Crystal, Case, Theory, Remark, log₁₀ of the forward rate constant kf (s⁻¹) at 200 °C, log₁₀ of the forward rate constant kf (s⁻¹) at 300 °C, log₁₀ of the forward rate constant kf (s⁻¹) at 400 °C, "log10(reaction probability per collision from the gas) at 300 °C, site blocking by the layer ignored"
Ir(acac)(CO)₂* → Ir(CO)₂* + acac* on Ir(111) with 5.0 O per nm² preadsorbed, "1.61 nm² cell, acac: acetylacetonate", harmonic transition-state theory on rev-vdW-DF2, "this method missed its lab check on clean surfaces' barriers; only an estimate, as no saddle converged; may be too fast, as any rise to the separated fragments isn't counted", 2.2, 4.1, 5.5, 0.0